Calculated properties

| Formula | Space group | Case | Functional | Result |
|---|---|---|---|---|
| diamond cubic Si | Fd$\bar{3}$m | H interstitial defect next to a substitutional Sn impurity ($\mathrm{H_{i}}$–$\mathrm{Sn_{Si}}$), charge -1, C3v symmetry, local vibrational mode: the highest of 2, mainly a stretch of Si-H | DFT-r2SCAN | fraction of the mode's kinetic energy localized on the defect's H atom 0.98; displacement angle θ relative to ⟨111⟩ (defect H) 0 deg |
| m-O$_{2}$Zr | - | H interstitial defect next to a N-on-O substitution ($\mathrm{H_{i}}$–$\mathrm{N_{O}}$), charge 0, at a 3-fold site of O, C1 symmetry, local vibrational mode: the 2nd highest of 2, a bend or wag of H across its bond to N | DFT-r2SCAN | fraction of the mode's kinetic energy localized on the defect's H atom 0.79; fraction of the mode's kinetic energy localized on the defect's N atom 0.15 |